Simulation summary

When a sheet of Sn3SSe5 is calculated with GLLB-SC, the hole effective mass (harmonic mean over directions) is 0.429 m0.
When Mg4HfZrO8 (C2/m) (on the lattice of Mg4HfTiO8) is calculated with r2SCAN+rVV10 (remark: doubtful), the hole effective mass (harmonic mean over directions) is 1.801 m0.
We ran r2SCAN meta-GGA on tetragonal sodium scandium telluride (NaScTe2) (I4/mcm) (at a pressure of 1 GPa) and found that its hole effective mass (harmonic mean over directions) is 0.571 m0.
We ran r2SCAN+rVV10 on orthorhombic lead bismuth tantalum oxide (Pb2BiTaO6) (Pmm2) (remark: doubtful) and found that its hole effective mass (harmonic mean over directions) is 1.365 m0.
We ran vdW-DF-C09 on rhombohedral STe4Zn5 (R3m) (+2.4% (0001) biaxial strain) and found that its hole effective mass (harmonic mean over directions) is 0.220 m0.
We ran DFT (PBEsol) on MgZn4O5 (P3m1) (+3% uniaxial strain along [1-100]) and found that its hole effective mass (harmonic mean over directions) is 0.660 m0, its strain energy is 3.871 meV/atom and its uniaxial stress (tension positive) is 3.657 GPa.
We ran LDA (VWN) on hexagonal tungsten molybdenum sulfide (WMoS4) (P-6m2) (+1.2% (0001) biaxial strain) and found that its hole effective mass (harmonic mean over directions) is 0.621 m0.
When RbKSe3 (Cmc21) is calculated with r2SCAN meta-GGA, the hole effective mass (harmonic mean over directions) is 1.892 m0.
When TiO2(B) (C2/m) is calculated with SCAN, the hole effective mass (harmonic mean over directions) is 3.762 m0. In experiments on TiO2 (anatase, I41/amd), the hole mass is 0.8 m_e.
We ran GLLB-SC on B3 aluminum phosphide and found that its hole effective mass (harmonic mean over directions) is 0.390 m0.
We ran DFT-LDA on Li3TaNb2O9 (Cm) and found that its hole effective mass (harmonic mean over directions) is 1.549 m0.
When Sc2InN3 (P-3m1) (+1% uniaxial strain along [0001]) is calculated with DFT (PBEsol), the hole effective mass (harmonic mean over directions) is 0.408 m0, the strain energy is 1.269 meV/atom and the uniaxial stress (tension positive) is 3.459 GPa.